Computed values

Calculations on the Sc-H pair (Sc(Hf)–Hᵢ) in m-hafnium(IV) oxide (charge +1, spin 1/2, about C1 symmetry, nucleus: Hf with 7 O at 2.05 to 2.21 Å, 2.19 Å from the atom with the most spin) with PBEsol on HSE06 geometries (remark: the isotropic part lacks core polarization) yield an isotropic ¹⁷⁷Hf hyperfine coupling a of -12.2 MHz and an axial ¹⁷⁷Hf hyperfine coupling b (A∥ = a + 2b) of -0.37 MHz.
With DD-PBE0 on HSE06 geometries, we obtain for the La-H pair (La(Hf)–Hᵢ) in hafnium(IV) silicate (space group I4₁/amd, No. 141) (charge -1, spin 1/2, about C1 symmetry, nucleus: Hf with 8 O at 2.10 to 2.40 Å, 4.07 Å from the atom with the most spin) (remark: this charge is never the stable one; the isotropic part lacks core polarization) an isotropic ¹⁷⁷Hf hyperfine coupling a of 20.0 MHz and an axial ¹⁷⁷Hf hyperfine coupling b (A∥ = a + 2b) of 1.61 MHz.
With DD-PBE0 on HSE06 geometries, we obtain for F on O's site next to W on Hf's site in HfZrO4 (space group Pc) (polar orthorhombic phase, Hf and Zr in alternate (001) planes, charge +1, spin 1, on the O site with 2 Hf and 1 Zr at a mean 2.11 Å, about C1 symmetry, nucleus: Hf with 7 O at 2.05 to 2.26 Å, 3.48 Å from the atom with the most spin) (remark: hardly checked against measurements for such a metal; the isotropic part lacks core polarization) an isotropic ¹⁷⁷Hf hyperfine coupling a of 6.93 MHz and an axial ¹⁷⁷Hf hyperfine coupling b (A∥ = a + 2b) of 0.35 MHz.
With PBEsol on HSE06 geometries, we obtain for Hf on Ge's site next to N on O's site in α-quartz GeO2 (space group P3121) (charge +1, spin 1, about C1 symmetry, nucleus: Hf with 4 O at 1.90 to 2.27 Å and 1 N at 2.35 Å, part of the defect, 2.35 Å from the atom with the most spin) (remark: the isotropic part lacks core polarization) an isotropic ¹⁷⁷Hf hyperfine coupling a of -13.2 MHz and an axial ¹⁷⁷Hf hyperfine coupling b (A∥ = a + 2b) of -0.30 MHz.
With r2SCAN on HSE06 geometries, we obtain for Hf on Si's site next to S on O's site in α-quartz SiO2 (space group P3221) (charge -1, spin 1/2, about C1 symmetry, nucleus: Hf with 3 O at 1.94 to 1.97 Å and 1 S at 2.42 Å, part of the defect and with the most spin) (remark: hardly checked against measurements for such a metal; this charge is never the stable one; the orbital term is left out, and may be large; the isotropic part lacks core polarization) an isotropic ¹⁷⁷Hf hyperfine coupling a of 281 MHz and an axial ¹⁷⁷Hf hyperfine coupling b (A∥ = a + 2b) of 14.2 MHz.
Calculations on the F-Hf pair (F(O)–Hf(Al)) in alpha-aluminum(III) oxide (charge +1, spin 1/2, about C1 symmetry, nucleus: Hf with 5 O at 1.99 to 2.12 Å and 1 F at 2.10 Å, part of the defect and with the most spin) with DD-PBE0 on HSE06 geometries (remark: hardly checked against measurements for such a metal; the orbital term is left out, and may be large; the isotropic part lacks core polarization) yield an isotropic ¹⁷⁷Hf hyperfine coupling a of 0.94 MHz and an axial ¹⁷⁷Hf hyperfine coupling b (A∥ = a + 2b) of -15.5 MHz.